Simulation summary

Q: What does HSE06-D3(BJ)//r2SCAN+rVV10 give for RuO4 adsorbed on non-crystalline Ta2O5 with 4.7 surface OH groups per square nanometer (1.27 nm² cell) (remark: not checked against measurements; one patch of a glass that a learned potential made; the slab has a lower form)?
A: The energy of molecular adsorption, with negative values meaning bound is -0.84 eV.

Q: What does DFT-r2SCAN give for monoclinic (P21/c) HfO2 with W on 6.25% of the cation sites and compensating vacancies on 3.12% of the cation sites (stress-free, one quasi-random Hf29W2O64 cell) (remark: not checked against measurements)?
A: The shortest axis of the pseudocubic unit cell is 5.104 angstrom, the b_pc (a_pc ≤ b_pc ≤ c_pc) is 5.176 angstrom and the longest edge of the pseudocubic cell is 5.264 angstrom.

Task: estimate the DFT-HSE06 result for a tantalum-for-aluminum substitution (TaAl) in sapphire (Al2O3).
Answer: ZPL (h⁺ capture at q = +1) 4.41 eV, reorganisation energy λ for hole capture by a centre of charge +1 1.16 eV, average vibrational quantum for hole capture by a center of charge +1 93 meV, Huang–Rhys factor (lower bound) for hole capture in the +1 charge state 12.4, classical barrier for nonradiative hole capture in charge state +1 2.30 eV and free-to-bound emission peak (radiative hole capture, initial q = +1) 3.26 eV

Q: What does rev-vdW-DF2 give for the transition state for diffusion of C into the Al/Rh-terminated RhAl(110) surface (1.3 C atoms/nm², between its most stable site on the surface and that up to 2.15 Å deep)?
A: The height h of C above the top atoms of the bare surface is -0.12 angstrom, the nearest-neighbor C–Rh distance is 1.94 angstrom, the nearest-neighbor C–Al distance is 1.94 angstrom and the C Bader charge is -1.04 e.